DFT results

crystal & functional & result \\
\hline
S hopping along Si²⁺-O-Si³⁺ at a Si(111)/SiO2 interface, model A (across 12: Si-O-Si 135°) & HSE06 (VASP, on a learned potential's structure, cutoff ev: 600, fock grid: Normal, mesh: 3) & energy change ΔE of the diffusion jump 0.240 eV \\
Si diffusion step via Si(0)–Si(3+)–O at the Si(001)–SiO₂ interface with roughness (entry 25, with Si–Si distance 2.37 Å and Si–O–Si angle 141°) & r²SCAN (CP2K, on a learned potential's structure) & energy of formation relative to the atom in the silicon crystal 3.29 eV \\
O* on Pt_ML/Ru(0001) after O₂ exposure (3 L, T = 250 K) & the mean of r²SCAN and BEEF-vdW & differential O adsorption energy at the final coverage -0.37 eV; mean adsorption energy of oxygen -0.31 eV \\
chemisorbed O on 1 ML Cu/Ir(111) strained by -2% & HSE06 (VASP, free layers: 2, layers: 4) & E_ads(O) at 1/4 ML -1.36 eV; Δφ(θ = 1/4 ML) 1.08 eV \\